Computed values

Calculations on O<sub>N</sub>-V<sub>Ga</sub> in GaN (charge +1, spin 3/2, about Cs symmetry, nucleus: N with 4 Ga at 1.94 to 1.96 Å, 2.98 Å from the atom with the most spin, mean of 2 alike) with r2SCAN on HSE06 geometries (remark: a state with opposed spins is lower; the ground state is unsure) yield a C<sub>Q</sub>(¹⁴N) of 0.17 MHz and a spin density integrated over the atom's Voronoi cell of 0.051 electrons. Calculations on the gas-phase reaction Ru(CO)3 → Ru(CO)2 + CO with ωB97M-V//PBE0-D3(BJ) (remark: this method missed its lab check; a ground state's spin is unsure) yield a bond dissociation enthalpy at 298 K of 148.7 kJ/mol, a reaction free energy at 298 K and 1 bar of 107 kJ/mol, a reaction free energy at 500 K and 1 bar of 77 kJ/mol and a reaction free energy at 700 K and 1 bar of 47 kJ/mol. With harmonic transition-state theory on RPBE//rev-vdW-DF2, we obtain for AlH<sub>3</sub>I(a) + Cu(a) → AlH<sub>2</sub>I(a) + CuH(a) on θ-CuAl<sub>2</sub>(001) (Al-terminated) (remark: the surface itself rearranges) a base-10 logarithm of the per-site forward rate constant in s⁻¹ at 200 °C and unit coverages of 11.7, a base-10 logarithm of the per-site forward rate constant in s⁻¹ at 300 °C and unit coverages of 12.0 and a base-10 logarithm of the per-site forward rate constant in s⁻¹ at 400 °C and unit coverages of 12.2. With HSE06 on r2SCAN geometries, we obtain for interstitial H (charge 0; as H on metal; nearest metals Ga at 1.8 Å, Zn at 2.6 Å, Zn at 2.7 Å, Ga at 2.7 Å and In at 3.1 Å) in a-In–Ga–Zn–O with cation ratio In:Ga:Zn = 5:1:6 (remark: not checked against measurements; a learned potential made the glass; this form is never the stable one in HSE06) an overall ESR hyperfine broadening from In, Ga and H nuclei (standard deviation σ) of 17.7 mT, a square root of the second central moment of the full EPR spectrum due to In, Ga and H hyperfine interactions without the nucleus contributing most of 7.8 mT and a spin participation number divided by the number of atoms in the cell (N ≈ 160) of 0.021. Calculations on the Ti-O pair (Ti on Al's site and interstitial O) in Al (space group Fm-3m) (108-site supercell, 3.48 Å apart, sharing 2 host neighbours, O beside 4 Al) with r2SCAN meta-GGA (remark: not checked against measurements; the interaction reaches far, so further shells and periodic images may matter) yield a pair binding energy (positive when binding is favorable) of -0.083 eV. With r2SCAN+rVV10, we obtain for a 4-atom Ta cluster on α-cristobalite SiO2(101) with 4.9 single silanols per nm² (unreacted with the surface) (remark: this method missed its lab check; may include a change of the surface itself; rests on an intact structure that is metastable against reacting with the surface) an energy of the heaped or upright form less the flat-lying form of -0.52 eV. With harmonic transition-state theory on optB88-vdW//rev-vdW-DF2, we obtain for the reaction Ru(chd)(CO)3* → Ru(cyclo[CH2CHCHCHCHCH])(CO)3* + H* on Ru(0001) precovered with 10.1 O per nm² (1.59 nm² cell, chd: 1,3-cyclohexadiene) (remark: the same calculation in rev-vdW-DF2 missed its lab check on clean surfaces' barriers) a log10(k<sub>1</sub>/s⁻¹), forward step, T = 200 °C of 9.0, a log10(k<sub>1</sub>/s⁻¹), forward step, T = 300 °C of 10.4, a log10(k<sub>1</sub>/s⁻¹), forward step, T = 400 °C of 11.4, a log₁₀(k_−1/s⁻¹), reverse step, per site with θ = 1 for each reacting adsorbate, T = 300 °C of 5.3 and a log10 of the unblocked reaction probability per gas-surface encounter at 300 °C (no blocking by the layer) of -0.7. Calculations on the reaction IrCp(CO)2* + H* → Ir(CO)2* + CpH* on Al/Ir-terminated IrAl(110) with harmonic transition-state theory on optB88-vdW//rev-vdW-DF2 (remark: the same calculation in rev-vdW-DF2 missed its lab check on barriers; a much lower path may exist; DFT didn't follow the whole path) yield a base-10 logarithm of the per-site forward rate constant in s⁻¹ at 200 °C and unit coverages of -5.0, a base-10 logarithm of the per-site forward rate constant in s⁻¹ at 300 °C and unit coverages of -1.8, a base-10 logarithm of the per-site forward rate constant in s⁻¹ at 400 °C and unit coverages of 0.4 and a log₁₀(k_−1/s⁻¹), reverse step, per site with θ = 1 for each reacting adsorbate, T = 300 °C of -3.4. With r2SCAN + transition-state theory, we obtain for V_O in amorphous In-Ga-O (In:Ga = 2:1 at. ratio) (averaged over samples) (remark: a learned potential made the glass; not checked against measurements) a log10 D (cm²/s) at 100 °C, q = +2 of -18.1, a log10 D (cm²/s) at 200 °C, q = +2 of -14.5, a log10 D (cm²/s) at 300 °C, q = +2 of -12.2 and a log10 D (cm²/s) at 400 °C, q = +2 of -10.6. Calculations on the NH<sub>3</sub> adlayer on the Mo/Si-terminated (110) surface of tetragonal MoSi<sub>2</sub> (simulation cell of 1.25 nm² in the surface plane) with optB88-vdW//rev-vdW-DF2 (remark: not checked against measurements) yield an E<sub>ads</sub> per adsorbate at 0.8 nm⁻² (average, negative = bound) of -1.19 eV and an E<sub>ads</sub> per adsorbate at 3.2 nm⁻² (average, negative = bound) of -1.04 eV. With PBEsol on r2SCAN+rVV10 geometries, we obtain for a substrate-free HfO<sub>2</sub> film 6 cation layers thick, cut parallel to the (001) plane of the tetragonal P42/nmc crystal (1 adsorbed HCl per face per 25 Å² surface unit cell, indices based on a 3.6 × 3.6 × 5.2 Å unit cell) (remark: not checked against measurements; the film left that phase as it relaxed, and what it became depends on the search; sensitive to the arrangement of H) a magnitude of the vacuum-level offset between the two faces of 0.22 eV. Calculations on the reaction TiCl4* + SiCl3* → TiCl3* + SiCl4* on Si-terminated C54-TiSi2(111) with RPBE//rev-vdW-DF2 (remark: further bonds break past the saddle) yield an activation energy relative to the separately adsorbed reactants of 0.84 eV. Calculations on t-PbTiO<sub>3</sub>, 180° domain wall, (110) wall plane (ε<sub>11</sub> = ε<sub>22</sub> = -2%, P ∥ x<sub>3</sub>) with LDA on r2SCAN+rVV10 geometries (remark: not checked against measurements) yield a wall energy of 254.1 mJ/m². With HSE06-D3(BJ)//r2SCAN+rVV10, we obtain for the reaction Pb(OCH3)* + F* → Pb vacancy + PbF(OCH3)(g) at a top Pb atom (originally bonded to 7 F) on β-PbF<sub>2</sub> (111) surface (lateral cell area of 1.35 nm²) (remark: not checked against measurements; the vacancy's form may be peculiar to r2SCAN+rVV10) an E<sub>des</sub>(etch product) of 2.79 eV. Calculations on the gas-phase reaction GaCl2(NH2) → GaCl(NH2) + Cl with ωB97M(2)//PBE0-D3(BJ) (remark: not checked against measurements) yield a bond dissociation enthalpy at 298 K of 424.2 kJ/mol. With r2SCAN meta-GGA, we obtain for a C3≡Si• dangling bond near the SiO<sub>2</sub>/4H-SiC polar-face interfaces, model 3 (0.6 Å into the 4H-SiC from interface 1, the Si face, (0001), of 4H-SiC against SiO2, total charge +1, reaction: Si-H + H in a bond of the channel → bare Si + H2) (remark: one path at one site in one model; the same calculation in HSE06 missed its lab check) an E<sub>a</sub> (forward) of 1.14 eV, an activation energy for the reverse reaction, E<sub>a</sub>,r of 1.05 eV and a reaction energy ΔE<sub>r</sub> (E<sub>FS</sub> − E<sub>IS</sub>) of 0.09 eV. With r2SCAN meta-GGA, we obtain for wz-Al<sub>0.83</sub>Sc<sub>0.17</sub>N with a cation-site Ga concentration of 33.3% (no applied stress, one quasirandom Al<sub>24</sub>Ga<sub>16</sub>Sc<sub>8</sub>N<sub>48</sub> supercell, single-domain homogeneous reversal by way of the h-BN-type structure) a ferroelectric polarization P<sub>s</sub> along c, half of the total reversal 2P_s of 125.6 μC/cm2. With harmonic transition-state theory on rev-vdW-DF2, we obtain for H<sub>2</sub>O(ads) → OH(ads) + H(ads) on Mo(110) at an O precoverage of 8.0 nm⁻² (simulation cell of 1.12 nm² in the surface plane) (remark: this method missed its lab check on clean surfaces' barriers; the barrier may be too high, as the path starts above the reactants' lowest state) a log10(k<sub>1</sub>/s⁻¹), forward step, T = 200 °C of 6.9, a log10(k<sub>1</sub>/s⁻¹), forward step, T = 300 °C of 8.0, a log10(k<sub>1</sub>/s⁻¹), forward step, T = 400 °C of 8.8 and a log₁₀(k_−1/s⁻¹), reverse step, per site with θ = 1 for each reacting adsorbate, T = 300 °C of -0.3. Calculations on substitutional Ge at the Ni site 4.0 Å below the Ni/Si-terminated NiSi(111) surface (lattice parameters b < a < c) with RPBE on rescaled rev-vdW-DF2 geometries (remark: the same calculation in rev-vdW-DF2 missed its lab check on pure metals) yield a formation energy of substitutional Ge on the Ni site, referenced to solid Ge and ferromagnetic solid Ni of 2.87 eV. With r2SCAN+rVV10, we obtain for a tetragonal BaTiO<sub>3</sub>(001) thin film (space group P4mm) with aluminum (001) top and bottom electrodes shorted together (16 cation planes thick, ending in TiO2 below and BaO above, fcc Al strained to fit the film, abrupt single-domain model, polarized toward the top interface, polarity named as it started, planes counted from the interface that the polarization points away from) (remark: not checked against measurements; the film lost most of its polarization as it relaxed; an electrode reconstructed) an out-of-plane polar displacement of cations relative to anions in cation layer 7 of 0.06 Å, an out-of-plane polar displacement of cations relative to anions in cation layer 8 of 0.02 Å, an out-of-plane polar displacement of cations relative to anions in cation layer 9 of -0.02 Å, an out-of-plane polar displacement of cations relative to anions in cation layer 10 of -0.05 Å, an out-of-plane polar displacement of cations relative to anions in cation layer 11 of -0.10 Å and an out-of-plane polar displacement of cations relative to anions in cation layer 12 of -0.11 Å. With r2SCAN+rVV10, we obtain for SiH4 adsorbed on fluorinated anatase TiO2(001), with 4.7 terminal F per nm² (coverage 0.78 per nm², intact) (remark: not checked against measurements; the real surface's reconstruction is left out) an energy of adsorption, negative when adsorption is favorable of -0.24 eV. Calculations on gaseous HfH⁺ (singlet, cation of: hafnium monohydride) with r2SCAN-D4//ωB97X-D3(BJ) yield a S–T gap E<sub>triplet</sub> − E<sub>singlet</sub> (without ZPVE) of 0.05 eV. Calculations on a single Mo adatom on monolayer WS<sub>2</sub> with HSE06+D3(BJ)//r2SCAN+rVV10 (remark: the same calculation in r2SCAN+rVV10 missed its lab check on metal adatoms; functionals disagree on its spin) yield an E<sub>b</sub> of the adatom relative to the free atom (negative = bound) of -1.049 eV. With LAK on r2SCAN geometries, we obtain for a Zn atom (bonded to 4 O; 3.36 Å from the defect) at an O vacancy holding one H (charge +1; as H on metal; the missing O was bonded to 2 In and 1 Zn; nearest metals Zn at 1.8 Å, In at 2.1 Å, In at 2.1 Å, Ga at 3.3 Å and Zn at 3.5 Å) in a-InGaZnO<sub>4</sub> model prepared by cooling at 3 K/ps (remark: such values missed their lab check; a learned potential made the glass) a zinc-67 quadrupolar coupling C_Q of -26.4 MHz. With B2GP-PLYP-D3(BJ)//ωB97X-D3(BJ), we obtain for the gas-phase dissociation nBuSH → nPr + CH2SH (parent molecule: 1-butanethiol) (remark: not checked against measurements) a bond cleavage energy at 0 K of 3.41 eV. With transition-state theory on optB88-vdW//r2SCAN+rVV10 (no better than guessing on published processes), we obtain for the initial uptake of MoCl5 after the inhibitor benzaldehyde (100 Pa; a full layer wherever it stays) on bare Mo(110) versus amorphous Si3N4 with 4.3 NH2 and 4.3 NH per nm² (precursor at 10 Pa) (remark: r2SCAN+rVV10 missed its lab check on sticking probabilities; first steps on ideal surfaces, not a film's selectivity; one patch of a glass that a learned potential made; the slab has a lower form; this approach missed its lab check on selectivity; uptake on Mo(110) may be too high; uptake on Si3N4 may be too high) a log10 of the ratio of the uptake rate on Mo(110) to that on Si<sub>3</sub>N<sub>4</sub> at 250 °C of 0.0, a log10 of the ratio of the uptake rate on Mo(110) to that on Si<sub>3</sub>N<sub>4</sub> at 400 °C of 0.0 and a log10 of the ratio of the uptake rate on Mo(110) to that on Si<sub>3</sub>N<sub>4</sub> at 550 °C of 0.4. With HSE06 hybrid DFT, we obtain for Ti<sub>Ga</sub> in AsGa (net spin moment: 0 μB for charge +1, 1 μB for charge 0) an offset ΔQ of the potential energy curve minima for charge states +1 and 0 of 1.48 amu^½ Å and a ΔR<sub>max</sub> between charge states +1 and 0 of 0.05 Å. Calculations on CoCl<sub>2</sub>(C<sub>2</sub>H<sub>4</sub>) → CoCl(C<sub>2</sub>H<sub>4</sub>) + Cl (gas phase) with CCSD(T)//ωB97X-D3(BJ) (remark: not checked against measurements) yield a bond cleavage energy at 0 K of 2.96 eV. Calculations on Ni in place of one Si atom 3.1 Å below the Ni-terminated δ-Ni2Si(100) surface (lattice parameters b < a < c) with BEEF-vdW on rescaled rev-vdW-DF2 geometries (remark: the same calculation in rev-vdW-DF2 missed its lab check on pure metals) yield a solute segregation energy (zero at the corresponding site 3.5 Å deep, negative where this site is more stable) of 0.25 eV. Calculations on Mo_W in a-W<sub>39</sub>Si<sub>23</sub>N<sub>38</sub> (average over sites) with PBEsol on r2SCAN geometries (remark: not checked against measurements; a learned potential made the glass) yield a formation energy of the substitutional atom, bulk Mo and W references of -0.33 eV. Calculations on an adsorbed Ir5 cluster on otherwise adsorbate-free wurtzite ZnO(10-10) (before reaction with the surface) with rev-vdW-DF2 (remark: the same calculation in r2SCAN+rVV10 missed its lab check; a larger cell may hold a lower, longer shape; rests on an intact structure that is metastable against reacting with the surface; the flat form isn't level) yield an energy of the heaped or upright form less the flat-lying form of 0.27 eV. Calculations on CH3CHC(O)CHCHCHC adsorbed on Ir(111) with optB88-vdW//rev-vdW-DF2 (remark: the same calculation in rev-vdW-DF2 missed its lab check) yield a reaction energy to form it from the gases CH<sub>4</sub>, H<sub>2</sub>O and H<sub>2</sub> of 6.04 eV.